Calculated properties

[r2SCAN+U+rVV10] Mg₂VO₃ in No. 164: enthalpy of formation = -2.75 eV atom⁻¹
[DFT (r2SCAN)] SrGeTeO₆ in No. 149: enthalpy of formation = -1.97 eV atom⁻¹
[DFT (PBEsol)] Ba₄In₆O₁₃ in No. 45: enthalpy of formation = -2.01 eV atom⁻¹
[DFT (r2SCAN)] MnCo₂Ga₄ in No. 166: enthalpy of formation = -0.23 eV atom⁻¹
[hybrid DFT (HSE06)] BeAl2SiN4 in Pmn21: enthalpy of formation = -1.39 eV atom⁻¹
[r2SCAN+rVV10] Ag₃ZrTe₄ in No. 215: enthalpy of formation = -0.36 eV atom⁻¹
[DFT (r2SCAN)] LaBi₂O₄Br in No. 123: enthalpy of formation = -2.12 eV atom⁻¹
[DFT (r2SCAN)] Sc₂NiSi in No. 11: enthalpy of formation = -0.70 eV atom⁻¹
[DFT (r2SCAN)] Ca₂Ir₂Ge in No. 71: enthalpy of formation = -0.64 eV atom⁻¹
[DFT (r2SCAN)] Co₃Al₂B₂ in No. 65: enthalpy of formation = -0.34 eV atom⁻¹
[DFT (r2SCAN)] lithium carbodiimide in No. 139: enthalpy of formation = -0.77 eV atom⁻¹
[DFT (r2SCAN)] Ba8V7O22 in R-3m: enthalpy of formation = -3.04 eV atom⁻¹
[r2SCANh] wurtzite-derived Mg₂SbN₃ in No. 36: enthalpy of formation = -0.53 eV atom⁻¹
[DFT (r2SCAN)] K2GeOS2 in C2/m: enthalpy of formation = -1.40 eV atom⁻¹
[DFT (r2SCAN)] CuNbO₃F in No. 2: enthalpy of formation = -2.26 eV atom⁻¹
[DFT (PBEsol)] B2 FeCo in Pm-3m: enthalpy of formation = -0.01 eV atom⁻¹